Compound, Space group, Theory, Result
Sr2La6Cu3IrO16, C2/m, r²SCAN shifted to the HSE06 gap, theoretical onset above band gap 0.38 eV; onset of direct absorption at 10 per μm 2.28 eV; direct absorption at 589 nm 3.4 per μm; efficiency of an ideal solar cell 0.5 μm thick by direct absorption 20.6 %
In2Se3 (indium(III) selenide), I41md, r²SCAN+rVV10 shifted to the HSE06 gap, theoretical onset above band gap 0.04 eV; onset of direct absorption at 10 per μm 3.42 eV; direct absorption at 589 nm 0.00 per μm; efficiency of an ideal solar cell 0.5 μm thick by direct absorption 15.5 %
MgPb4Se5, R-3m, r²SCAN+rVV10 shifted to the HSE06 gap, theoretical onset above band gap 0.89 eV; onset of direct absorption at 10 per μm 2.18 eV; direct absorption at 589 nm 7.1 per μm; efficiency of an ideal solar cell 0.5 μm thick by direct absorption 12.1 %
IrCdTlH6, P312, r²SCAN shifted to the HSE06 gap, theoretical onset above band gap 1.42 eV; onset of direct absorption at 10 per μm 4.22 eV; direct absorption at 589 nm 0.00 per μm; efficiency of an ideal solar cell 0.5 μm thick by direct absorption 1.0 %
BaCr2FeO8, P-1, r²SCAN+U shifted to the HSE06 gap, theoretical onset above band gap 0.03 eV; onset of direct absorption at 10 per μm 1.67 eV; efficiency of an ideal solar cell 0.5 μm thick by direct absorption 18.1 %
CsS4SrV, P21/m, r²SCAN+rVV10 shifted to the HSE06 gap, theoretical onset above band gap 0.25 eV; onset of direct absorption at 10 per μm 2.84 eV; direct absorption at 589 nm 0.00 per μm; efficiency of an ideal solar cell 0.5 μm thick by direct absorption 8.7 %
BrI2Tl3, Immm, r²SCAN shifted to the HSE06 gap with spin–orbit coupling, theoretical onset above band gap 0.04 eV; onset of direct absorption at 10 per μm 3.04 eV; direct absorption at 589 nm 0.00 per μm; efficiency of an ideal solar cell 0.5 μm thick by direct absorption 16.2 %
EuAg2SiS4, I222, r²SCAN shifted to the HSE06 gap, theoretical onset above band gap 0.67 eV; onset of direct absorption at 10 per μm 3.87 eV; direct absorption at 589 nm 0.32 per μm; efficiency of an ideal solar cell 0.5 μm thick by direct absorption 12.5 %
Cs3F10OTe2, I4/mmm, r²SCAN shifted to the HSE06 gap, theoretical onset above band gap 0.11 eV; onset of direct absorption at 10 per μm 1.22 eV; direct absorption at 589 nm 0.00 per μm; efficiency of an ideal solar cell 0.5 μm thick by direct absorption 6.8 %
Cs2GeMgTe4, I-42m, r²SCAN+rVV10 shifted to the HSE06 gap, theoretical onset above band gap 0.71 eV; onset of direct absorption at 10 per μm 2.60 eV; direct absorption at 589 nm 0.043 per μm; efficiency of an ideal solar cell 0.5 μm thick by direct absorption 10.8 %
Sr2GdRuO6, P21/c, r²SCAN shifted to the HSE06 gap, theoretical onset above band gap 0.57 eV; onset of direct absorption at 10 per μm 3.07 eV; direct absorption at 589 nm 0.00 per μm; efficiency of an ideal solar cell 0.5 μm thick by direct absorption 5.5 %
Br6Hg2KRb, R3, r²SCAN+rVV10 shifted to the HSE06 gap, theoretical onset above band gap 0.88 eV; onset of direct absorption at 10 per μm 2.25 eV; direct absorption at 589 nm 7.9 per μm; efficiency of an ideal solar cell 0.5 μm thick by direct absorption 10.7 %
Br2NpTe2, C2/m, r²SCAN+rVV10 shifted to the HSE06 gap, theoretical onset above band gap 0.44 eV; onset of direct absorption at 10 per μm 1.00 eV; efficiency of an ideal solar cell 0.5 μm thick by direct absorption 11.0 %
defect chalcopyrite cadmium indium selenide, I-4, r²SCAN+rVV10 shifted to the HSE06 gap, theoretical onset above band gap 0.04 eV; onset of direct absorption at 10 per μm 2.97 eV; direct absorption at 589 nm 3.6 per μm; efficiency of an ideal solar cell 0.5 μm thick by direct absorption 24.2 %
CeCs3La2Te6, C2/m, r²SCAN+rVV10 shifted to the HSE06 gap, theoretical onset above band gap 1.39 eV; onset of direct absorption at 10 per μm 3.90 eV; direct absorption at 589 nm 0.00 per μm; efficiency of an ideal solar cell 0.5 μm thick by direct absorption 2.1 %
BaPdTe, P63/mmc, r²SCAN+rVV10 shifted to the HSE06 gap, theoretical onset above band gap 0.21 eV; onset of direct absorption at 10 per μm 2.07 eV; direct absorption at 589 nm 11 per μm; efficiency of an ideal solar cell 0.5 μm thick by direct absorption 17.4 %